## a single Mo adatom on one layer of pseudomorphic Ru on W(110)
DFT (PBEsol) results
remark: the clean slab's structure differs between functionals; the added element's arrangement is assumed
shortest adatom–Ru bond length at the global-minimum site: 2.35 Å
perpendicular height over the clean surface's highest atom, in the most favorable site: 1.25 Å
Bader charge in the ground-state adsorption site: 0.42 e
adatom local spin magnetic moment, magnitude, by Hirshfeld analysis at the energetically most favorable site: 0.00 μB

## a single Au adatom at a B step (with a triangular microfacet) of Ru(0001)
DFT (PBEsol) results
shortest distance to an Ru atom at the bottom of the step: 2.68 Å
atoms-in-molecules (Bader) charge at the step foot: -0.33 e
magnitude of the Hirshfeld-partitioned spin moment at the step foot: 0.00 μB